Task: estimate the MACE-MPA-0 (machine-learned potential) result for La6Sb3PSe2 (space group C2/m, no. 12).
Answer: lowest q = 0 optical phonon frequency ν_opt (minus sign if imaginary) 51.21 cm-1

Q: What does PBEsol give for Pt2Al3 (space group P-3m1, no. 164) (-2.4% uniaxial strain along [0001])?
A: The lowest q = 0 optical phonon frequency ν_opt (minus sign if imaginary) is 113.0 cm-1.

Q: What does MACE-MPA-0 (machine-learned potential) give for MnFe2B4 (space group Immm, no. 71)?
A: The lowest q = 0 optical phonon frequency ν_opt (minus sign if imaginary) is 192.3 cm-1.

Task: estimate the r2SCAN result for CuAgAsO3 (space group Pc, no. 7).
Answer: lowest q = 0 optical phonon frequency ν_opt (minus sign if imaginary) 20.82 cm-1

Q: What does r2SCAN give for EuCu2Ga2 (space group P4/nmm)?
A: The lowest q = 0 optical phonon frequency ν_opt (minus sign if imaginary) is 42.60 cm-1.

Task: estimate the PET-OMAD-S (machine-learned potential) result for Ba2Ag2TiSe4S (space group Cm).
Answer: lowest q = 0 optical phonon frequency ν_opt (minus sign if imaginary) -94.20 cm-1

Task: estimate the SevenNet-l3i5 (machine-learned potential) result for Zr4GaSiC2 (space group P-6m2, no. 187).
Answer: lowest q = 0 optical phonon frequency ν_opt (minus sign if imaginary) 73.26 cm-1

Task: estimate the PET-MAD-S 1.6 (machine-learned potential) result for CsZnAlP2 (space group C2/m).
Answer: lowest q = 0 optical phonon frequency ν_opt (minus sign if imaginary) 44.90 cm-1

Task: estimate the r2SCAN+D3(BJ) result for C13H10N4S5 (space group C2, no. 5) (at 2 GPa).
Answer: lowest q = 0 optical phonon frequency ν_opt (minus sign if imaginary) -35.37 cm-1

Q: What does GFN1-xTB (tight binding) give for Cu7Sb (space group Fm-3m, no. 225)?
A: The lowest q = 0 optical phonon frequency ν_opt (minus sign if imaginary) is 63.85 cm-1.

Q: What does r2SCAN give for CoNi2 (space group Cmcm, no. 63)?
A: The lowest q = 0 optical phonon frequency ν_opt (minus sign if imaginary) is 182.9 cm-1.

Task: estimate the rVV10 result for CSe2 (space group P4_2/mnm, no. 136).
Answer: lowest q = 0 optical phonon frequency ν_opt (minus sign if imaginary) 28.15 cm-1

Q: What does PBEsol give for Mg2Hg2S3Se (space group Cmm2, no. 35)?
A: The lowest q = 0 optical phonon frequency ν_opt (minus sign if imaginary) is 17.58 cm-1.

Q: What does PBEsol give for NaScBi2O6 (space group R3, no. 146)?
A: The lowest q = 0 optical phonon frequency ν_opt (minus sign if imaginary) is 114.9 cm-1.

Task: estimate the PBEsol result for HgCdSeTe (space group R3m).
Answer: lowest q = 0 optical phonon frequency ν_opt (minus sign if imaginary) 23.51 cm-1

Q: What does MACE-MPA-0 (machine-learned potential) give for MgZnAsH (space group R-3m)?
A: The lowest q = 0 optical phonon frequency ν_opt (minus sign if imaginary) is -200.8 cm-1.